BN (F-43m), Rh on B's site | hybrid DFT (HSE06) | spectral width of the emission at T = 300 K (h⁺ capture, initial q = -1) 0.57 eV
ordered In₀.₅Al₀.₅P (P-4m2, no. 115), Ru_Al center | DD-RSH-CAM | spectral width of the emission at T = 300 K (h⁺ capture, initial q = -1) 0.31 eV
CdTe (cadmium telluride), As_Te center | DD-RSH-CAM (remark: not converged with the cell's size; a lower state may be missing; this method missed its lab check on levels) | emission FWHM at 300 K for electron capture in charge state 0 0.25 eV